{"compound": "pristine Cu(111)", "system": "surface Cu atom (bonded to 9 Cu, and to Si of the adsorbate; level with the adsorbate-free surface's top heavy atom; Cu-Cu 2.49 to 2.54 Å, Cu-adsorbate Si 2.83 Å) beside intact adsorbed SiF2, adsorbate coverage of 1.14 per nm²", "method": "RPBE ΔSCF on r2SCAN+rVV10 geometries", "remark": "its lab check passed, but had no case like this", "Cu 2p3/2 binding energy (referenced to the Fermi level, calibrated to one measured line) [eV]": 932.60, "Cu 2p3/2 CLS relative to the substrate component [eV]": -0.21}
{"compound": "clean (111) surface of Cu2O", "system": "surface Cu atom (bonded to 2 H and O, and to Si of the adsorbate; 0.3 Å below the adsorbate-free surface's top heavy atom) beside reacted SiH3(NiPr2) (split into C6H16NSi (on Cu and O) and H (on Cu)), adsorbate coverage of 0.81 per nm²", "method": "PBEsol ΔSCF on r2SCAN+rVV10 geometries", "remark": "its lab check passed, but had no case like this; another termination may be more stable; the surface is metastable, as it has a lower form; includes a rearrangement of the slab; its calibration, in a metal, may not carry over; other products may be lower; less sure for a transition metal in a compound", "Cu 2p3/2 BE (vs. E_vac of the adsorbate-free surface, one-point calibration to experiment) [eV]": 938.10}